Calculated properties

Ir3LuB2 (P6/mmm, hexagonal), r2SCAN-optimized geometry by r2SCAN + Boltzmann transport with a constant relaxation time (remark: this method missed its lab check on Hall coefficients for a constant mean free path; the mean Hall coefficient's sign depends on the scattering that is assumed; so anisotropic that a polycrystal's value can lie far from the mean) -> ordinary Hall coefficient for B ∥ a and ωcτ ≪ 1 at 295 K (RH < 0 for electrons) 2.62 ×10⁻¹⁰ m³/C, ordinary Hall coefficient R0 in the low-field limit (T = 295 K, H ∥ c, negative for electrons) -4.98 ×10⁻¹⁰ m³/C, ordinary ⟨RH⟩ (295 K, B → 0, orientation average) 0.086 ×10⁻¹⁰ m³/C
pseudomorphic Pt monolayer on W(110) by RPBE (remark: the added element's arrangement is assumed) -> E_vac − EF 4.65 eV